hexafluorobutadiene adsorbed on hydroxylated bixbyite Y2O3(111), with 3.1 bridging OH per nm², coverage 0.52 per nm², reacted: split into C4F5 (on O and Y) and F (on Y), 1 C-F bond opened
functional: RPBE-D3//r2SCAN+rVV10
remark: not checked against measurements; other products may be lower
energy of reactive adsorption from the gas phase, negative for exothermic adsorption: -3.31 eV

a-InGaZnO (In:Ga:Zn = 3:1:2), O atom (bonded to 1 In, 1 Ga and 1 Zn at 1.80 to 2.04 Å), quenched sample no. 7, free of defects
functional: LAK on r2SCAN geometries
remark: such values missed their lab check; a learned potential made the glass
¹⁷O quadrupole coupling C_Q (eQV_zz/h): 5.16 MHz

gas-phase reaction TaCl4(OEt) → TaCl4 + OEt
functional: PBE0-D3(BJ)
remark: not checked against measurements
BDE_298: 374.8 kJ/mol
ΔS_rxn at 298 K and 1 bar: 185 J/(mol K)

NiPr2⁺ (rearranged structure) + SiCl2⁻ ion-pair channel of electron collisions with SiCl2(NiPr2) in the gas phase
functional: B2GP-PLYP-D3(BJ)//ωB97X-D3(BJ)
remark: not checked against measurements
E_th (thermochemical, 0 K): 6.15 eV

bare Ru(0001), reaction Ru(EtCp)2 → C14H17Ru* + H* (by C-H scission; Ru(EtCp)2 = bis(ethylcyclopentadienyl)ruthenium) at a full inhibitor layer of bis(dimethylamino)dimethylsilane (bound by SiMe2(NMe2)2 → SiC6H17N2* + ½ H2; 1.9 per nm²), 1.57 nm² cell, gas at 10 Pa
functional: transition-state theory on rev-vdW-DF2//r2SCAN+rVV10
remark: not checked against measurements; an unconfirmed saddle; the inhibitors move aside, over an unknown barrier; with estimated vibrations
Arrhenius activation energy for reaction from the adsorbed state (250 °C): 0.65 eV
log10 of the first-order rate constant for reaction of the adsorbed species, in s⁻¹, at 250 °C: 6.6
log10 of the rate constant of the reverse reaction in s⁻¹ at 250 °C: 8.5
log10 of the reaction probability at 250 °C: -6.5

anatase TiO2 with 2 Ga for Ti and 1 O vacancy in 12 formula units, lowest arrangement found, stress-free
functional: LDA
remark: the same calculation in r2SCAN+rVV10 missed its lab check; these methods wrongly put other TiO2 phases below rutile
energy relative to rutile: -32.2 meV per formula unit

B33 AlZr, at the r2SCAN equilibrium geometry, lattice constants ordered a < c < b
functional: LAK
⟨v_F⟩: 5.56 ×10⁵ m/s

melt-quenched amorphous InGaZnO4 (quench rate 3 K/ps), O atom (bonded to 2 In, 1 Ga and 1 Zn at 1.88 to 2.22 Å), quenched sample no. 2, free of defects
functional: r2SCAN
remark: such values missed their lab check; a learned potential made the glass
¹⁷O quadrupole coupling C_Q (eQV_zz/h): 2.80 MHz
EFG asymmetry parameter η: 0.57

TiSi2 (Fddd), Mo in solid solution, chemical potentials bounded by the elemental phases or spontaneous vacancy formation, competing compounds not considered
functional: optB86b-vdW on r2SCAN geometries
remark: not checked against measurements
equilibrium interstitial diffusion activation energy Q in the Ti-rich limit, measured from its lowest-energy site: 3.71 eV
equilibrium interstitial diffusion activation energy Q in the Si-rich limit, measured from its lowest-energy site: 5.36 eV

(100) surface of HfF4, reaction HfI4* → Hf vacancy + HfI4(g) at a top Hf atom (originally bonded to 6 F), periodic surface cell, 1.52 nm² in area
functional: HSE06-D3(BJ)//r2SCAN+rVV10
remark: not checked against measurements
energy to desorb the etch product: 1.91 eV

Rh (Fm-3m), Li on Rh's site
functional: RPBE + defect scattering theory
residual resistivity increase per at.% of defects, dilute limit: 3.19 μΩ cm per at.%

gaseous Al(NEtMe)2⁺, singlet, cation of: bis(ethylmethylamido)aluminium
functional: ωB97X-D3(BJ)
Al(center)–N(ligand) distance: 1.732 Å
N–Al–N angle: 180 degrees

TaCl5 on a Si(100)-(2×1) slab whose dimers each hold one OH and one H, with all OH on the same side of the row, non-dissociative adsorption, θ = 0.85 nm⁻²
functional: HSE06-D3//r2SCAN+rVV10
remark: not checked against measurements
adsorption energy E_ads (negative = exothermic): -1.61 eV

rocksalt MgO, nitrogen incorporated on the oxygen sublattice (N_{O})
functional: DD-RSH-CAM
remark: the host's gap may be too wide; this method missed its lab check
(0/1+) level relative to the valence band maximum: 2.50 eV
(0/1+) level's depth below the conduction band minimum: 6.03 eV
(1-/0) level relative to the valence band maximum: 3.94 eV
(1-/0) level's depth below the conduction band minimum: 4.59 eV

yttrium-doped wurtzite GaN (25% of cation sites), zero stress, one Ga36Y12N48 special quasirandom structure (SQS), single-domain
functional: PBEsol
remark: the same calculation in r2SCAN+rVV10 missed its lab check
d33: 12.4 pm/V
d31: -5.4 pm/V
d15: -5.1 pm/V
effective piezoelectric coefficient d33,f of a clamped film along c: 7.21 pm/V

an isolated pair of neutral Ba and Lu atoms, lowest electronic state found, head-on collision, by centre-of-mass energy
functional: scalar-relativistic CCSD(T)
remark: not checked against measurements; less sure, as one determinant describes the pair poorly
r_min(E = 10 eV): 1.921 Å

gaseous (2,4-dimethylpentadienyl)(ethylcyclopentadienyl)ruthenium (Ru(EtCp)(dmpd)), C atom (bonded to 2 H and 2 C), free molecule
functional: RPBE ΔSCF on r2SCAN+rVV10 geometries
remark: its lab check passed, but lacked some of these elements
C 1s ionization potential (IP, relative to vacuum, aligned to one experimental line): 290.43 eV
E_B(C 1s) − E_B(C 1s of C bonded to 4 H in gas-phase CH4): -0.41 eV

amorphous Al2O3 with 7.2 OH/nm², tricarbonyl(trimethylenemethane)ruthenium adsorbed on a full inhibitor layer of acetic acid (bound by AcOH + OH* → C2H3O2* + H2O; 5.4 per nm²), 1.11 nm² of surface per supercell
functional: optB88-vdW//r2SCAN+rVV10
remark: not checked against measurements; one patch of a glass that a learned potential made; the reference layer relaxed to a lower form; the slab has a lower form
non-dissociative adsorption energy (negative if bound): -0.70 eV

ligand exchange [Hg(H2O)6]²⁺ + CH2N5⁻ ⇄ [Hg(CH3N5)(OH)(H2O)2]⁺ + 3 H2O in aqueous medium, ligand, in any protonation state: 5-aminotetrazolate
functional: r2SCAN-D4/SMD//B3LYP-D4 with 12 explicit outer waters
remark: the same calculation in ωB97M-V/SMD missed its lab check; the method's mean absolute error on like measurements is 1.9 log units
log10 of the complex formation constant at 25 °C: 8.0

SiHI on the mixed cobalt/silicon-terminated CoSi (100) surface
functional: r2SCAN+rVV10//rev-vdW-DF2
remark: the same calculation in rev-vdW-DF2 missed its lab check; a bond is so stretched that an adsorbate may be little more than its pieces; the slab's lower magnetic state isn't used
E_form (ref. SiH4(g), HI(g), H2(g)): -2.40 eV

non-polar orthorhombic (Pbcn) HfO2 with Si on 6.25% of the cation sites, clamped to the polar phase's (001) plane at 0% biaxial strain, in its own lowest orientation, one quasi-random Hf30Si2O64 cell
functional: r2SCAN+rVV10
remark: not checked against measurements
energy difference from the polar Pca2_1 film, E − E_film(Pca2_1): 76.1 meV per formula unit

Mo(110)-(2×1)-O (θ = 1/2, 3-fold hollow sites), O atom (bonded to H and C; donating an H bond to O) of intact adsorbed HCOOH, surface coverage 0.89 nm⁻²
functional: PBEsol ΔSCF on r2SCAN+rVV10 geometries
remark: not checked against measurements; at best metastable, as a reacted form is lower
O 1s core-electron binding energy shift (ΔCEBE) from the O with bonded neighbours H and C in HCOOH vapour, once the pre-adsorption work function is added to the surface value: -2.39 eV

all-amorphous Al2O3-on-InGa3Zn2O8 stack, Al atom (bonded to 4 O at 1.81 to 2.23 Å; 1.6 Å from the defect's centre; 3.7 Å into the amorphous Al2O3 from the interface) at an O vacancy (charge 0; 5.2 Å into the amorphous Al2O3 from the interface) in a stack
functional: r2SCAN ΔSCF on HSE06 geometries
remark: atoms' shifts narrowly missed their lab check; one small model of the interface; the frozen core made Al's shifts 12% off in test molecules
ΔE_B(Al 2p) relative to the same atom in the defect-free system: -1.14 eV

W (Im-3m), step running along the [1-11] direction on the (110) facet, non-reconstructed, one atomic layer in height
functional: LDA on rescaled PBEsol geometries
remark: not checked against measurements; not resolved from the numerical error
prefactor A of the repulsive energy per unit length A/w² between steps a distance w apart: -60 meV Å

zinc-blende InP (F-43m), Cu on In's site, charge -2, no free-carrier scattering
functional: HSE06 (partly with r2SCAN force constants) + T-matrix and Boltzmann transport
remark: the same calculation in r2SCAN missed its lab check on dopants that give free carriers; the defect's scattering is probably a little low; the change in the bonds probably reaches beyond the atoms calculated
phonon thermal conductivity at 300 K and a defect density of 1 × 10¹⁷ cm⁻³: 71.7 W/m-K
κ_ph (T = 300 K, n_def = 1 × 10¹⁸ cm⁻³): 71.1 W/m-K
κ_L at 300 K with 1 × 10¹⁹ defects/cm³: 66.4 W/m-K
phononic thermal conductivity at 300 K with 1 × 10²⁰ defects per cubic centimeter: 45.2 W/m-K
lattice thermal conductivity (LTC) with 1 × 10^21 defects/cm^3 at T = 300 K: 20.1 W/m-K

β-Ga2O3, lithium incorporated on the gallium sublattice (Li_{Ga}), Ga site, CN = 6 (O), d_avg = 2.00 Å, M = 1 μB (q = -1), 0 μB (q = -2), metastable at q = -1
functional: DD-r2SCAN
remark: the carrier changes its orbital on the way; such barriers missed their lab check, and real ones can be far lower
classical activation energy for electron capture at charge -1, from the CC diagram: 0.70 eV
ΔE_b for e⁻ capture (Marcus), initial charge state -1: 0.94 eV

Al(C2H5)2I* fragmentation step giving Al(C2H5)I* + C2H5* on an Al3Sc(111) slab with an Al/Sc mixed termination
functional: optB88-vdW//rev-vdW-DF2
remark: the same calculation in rev-vdW-DF2 missed its lab check
apparent activation energy relative to the gas-phase reactant: -1.33 eV

gas-phase reaction C2H6 → 2 CH3
functional: a collision-limit estimate on ωB97M(2)//PBE0-D3(BJ) with Lindemann falloff
remark: not checked against measurements
log10(k_max / s⁻¹) at 300 °C in 100 Pa N2, with k_max an upper bound on the rate constant: -17.6

O vacancy occupied by a single H atom in amorphous In-Ga-Sn-O (In:Ga:Sn = 4:1:1), defect charge +1, H bridging Ga and In at 1.77 and 1.90 Å respectively, H to nearest O 2.46 Å
functional: r2SCAN
remark: a learned potential made the glass; this method's wavenumbers just missed their lab check
highest harmonic vibrational frequency of H: 1399 cm⁻¹
QTAIM charge of H: -0.47 e

phosphorus at the coincidence-lattice interface of molybdenum (110) with the titanium-terminated (111) face of TiN, one solute atom per 0.98 nm², with TiN strained 0.2% and -2.7% to fit a 14:13 surface-cell match at 0.8° rotation
functional: r2SCAN
remark: this method missed its lab check; an idealized interface, with no sites tried inside the TiN
Δ(2γ_int) per solute atom in the Rice-Wang model, solute on the Mo fracture surface (negative = embrittling): -1.61 eV
change in ideal work of separation per area, solute remaining on the Mo surface: -0.26 J/m^2

reaction of [SiH(OH)(BH3)(SiH3)]⁻ with H2O2 in water to give [Si(OH)2(BH3)(SiH3)]⁻ and H2O, pure water as a continuum only, non-dissociated solutes at 1 mol/L
functional: PBE0-D3(BJ)/SMD//B3LYP-D4
remark: checked against only a few measurements
Δ_rG(25 °C): -425.0 kJ/mol

HCl adsorbed on Cu(100), with half a layer of Cl in fourfold hollows (c(2×2)), coverage 0.99 per nm², intact
functional: r2SCAN+rVV10
remark: not checked against measurements
adsorption energy E_ads (negative = exothermic): -0.17 eV